compound & space group & case & theory & remark & result \\
\hline
CuMg14AlO16 & P4/mmm & electrons & HSE06 + spin-orbit coupling & - & Seebeck coefficient at 300 K (doping 1e+18 per cm³) -358 μV/K; Seebeck coefficient at 300 K (doping 1e+19 per cm³) -173 μV/K; Seebeck coefficient at 300 K (doping 1e+20 per cm³) -49 μV/K \\
BaZn(CO$_{3}$)$_{2}$ & R$\bar{3}$, rhombohedral & holes in the valence band & r2SCAN + spin-orbit coupling & The holes are so heavy that they may hop rather than move in bands, which the calculation assumes & highest power factor over relaxation time (300 K) 18 ×10¹⁰ W/(m K² s); highest power factor over relaxation time (600 K) 18 ×10¹⁰ W/(m K² s); highest power factor over relaxation time (900 K) 16 ×10¹⁰ W/(m K² s) \\
Zn$_{5}$In$_{2}$Te$_{8}$ & I$\bar{4}$m2, tetragonal & - & r2SCAN and r2SCAN+rVV10 & - & electronic permittivity 8.42; ionic permittivity 3.23; refractive index 2.90; birefringence 0.019; reflectance below the gap 0.238; electronic polarisability 78.1 Å³ per formula unit \\
AgSnF5 & C2/c & - & r2SCAN meta-GGA & has imaginary modes & electronic permittivity 2.35; ionic permittivity 3.77; refractive index 1.53; birefringence 0.057; reflectance below the gap 0.044; electronic polarisability 8.56 Å³ per formula unit \\